{"formula": "VAlCs2Te4", "sg": "C2", "xc": "hybrid DFT (HSE06)", "E_form [eV atom⁻¹]": -0.98}
{"formula": "Mg3STe2", "sg": "P-3m1", "case": "+2% biaxial strain in the (10-10) plane", "xc": "PET-OMAD-S+D3(BJ) (machine-learned potential)", "strain energy [meV per atom]": 6.032, "average in-plane stress (σxx + σyy)/2 (tensile > 0) [GPa]": 2.211}
{"formula": "WSi3C4", "sg": "Amm2", "xc": "PET-OMAD-S (machine-learned potential)", "cell volume per atom [A^3/atom]": 11.0}
{"formula": "Fr2Na3Cl5", "sg": "C2/m", "xc": "PET-MAD-S 1.6 (machine-learned potential)", "cell volume per atom [A^3/atom]": 31.2}
{"formula": "TiC (titanium monocarbide)", "sg": "P6/mmm", "xc": "DFT (r2SCAN)", "ρ [g/cm³]": 4.672, "⟨dNN⟩ [Å]": 2.166, "cell length a [Å]": 4.787, "c lattice constant [Å]": 3.218, "mean C-site bond distance (CN = 5) [Å]": 2.175, "experimental value": "TiC (cubic fcc, Fm-3m): density 4.91 g/cm³"}
{"formula": "NaLuS2 (sodium lutetium sulfide)", "sg": "R-3m", "case": "-1.5% isotropic strain within the (0001) plane", "xc": "DD-RSH-CAM", "theoretical smallest direct gap [eV]": 4.901}
{"formula": "MgMn3SeSTe2", "sg": "Pm", "case": "on the lattice of MgCd3SeSTe2", "xc": "mBJ", "largest local magnetic moment (spin contribution) [Bohr magnetons]": 4.345}
{"formula": "ScAg2Ge", "sg": "P4/mmm", "xc": "MS0", "remark": "doubtful", "mean magnitude of the group velocity on the Fermi surface [10⁵ m/s]": 5.534}
{"formula": "Zn2Cd3SeSTe3", "sg": "Cm", "xc": "DFT (PBEsol)", "remark": "without LO-TO splitting", "top zone-centre optical mode [cm^-1]": 284}
{"formula": "thortveitite-type calcium pyroarsenate", "sg": "C2/m", "xc": "DFT (r2SCAN)", "remark": "without LO-TO splitting", "top zone-centre optical mode [cm^-1]": 933}
{"formula": "Al6Rh4NbTa", "sg": "I4/mmm", "xc": "DFT (r2SCAN)", "E_form [eV atom⁻¹]": -0.88}
{"formula": "GaAlSrB2O7", "sg": "R3", "case": "+3% isotropic strain within the (0001) plane", "xc": "hybrid DFT (HSE06)", "cell volume per atom [A^3/atom]": 14.8}
{"formula": "Pt9CoMn2", "sg": "P-3m1", "xc": "PET-OMat-S (machine-learned potential)", "remark": "not the ground state", "Hill shear modulus [GPa]": 73.33, "polycrystalline Young's modulus (Hill) [GPa]": 196.7, "stiffness matrix element C11 [GPa]": 323.5, "stiffness matrix element C12 [GPa]": 158.8, "stiffness matrix element C13 [GPa]": 140.2, "stiffness matrix element C33 [GPa]": 336.2}
{"formula": "VHfF6", "sg": "Fm-3m", "xc": "DFT (r2SCAN)", "total magnetic moment per atom [μB per atom]": 0.38}
{"formula": "wurtzite aluminium phosphide", "case": "-1% isotropic strain within the (0001) plane", "xc": "DFT (LDA)", "cell volume per atom [A^3/atom]": 19.7}
{"formula": "Al3InSbAs3", "sg": "P3m1", "xc": "DFT (r2SCAN)", "ρ [g/cm³]": 4.358, "⟨dNN⟩ [Å]": 2.514, "cell length a [Å]": 4.166, "c lattice constant [Å]": 13.75, "mean In-site bond distance (CN = 4) [Å]": 2.611}